Simulation summary

CrTe₂Ti (No. 164) / PBE (remark: doubtful) / average DOS within approximately ±0.2 eV of the Fermi level: 0.598 states/eV per atom
bcc Zr / AM05 / average DOS within approximately ±0.2 eV of the Fermi level: 1.768 states/eV per atom / mean carrier speed at the Fermi energy: 3.856 10⁵ m/s
CoGa₅Lu (No. 123), uniaxially strained by -1% along [001] / PBE / average DOS within approximately ±0.2 eV of the Fermi level: 0.305 states/eV per atom / E(ε) − E(0): 0.753 meV per atom / axial stress under uniaxial loading (tensile positive): -1.385 GPa
CuPt (No. 123), shear strain of +1.5% between the [100] and [001] directions / PBE / average DOS within approximately ±0.2 eV of the Fermi level: 0.914 states/eV per atom / E(ε) − E(0): 0.820 meV per atom / shear component of the stress tensor: 1.282 GPa